Simulation summary

* GaN (gallium(III) nitride), B–vacancy complex ($\mathrm{B_{Ga}}$–$\mathrm{V_{Ga}}$), charge 0, spin 3/2, about C1 symmetry, nucleus: Ga with 4 N at 1.92 to 1.99 Å, 3.62 Å from the atom with the most spin: DD-PBE0 on HSE06 geometries e²qQ/h for ⁶⁹Ga 15.4 MHz, local spin population from Voronoi analysis -0.006 electrons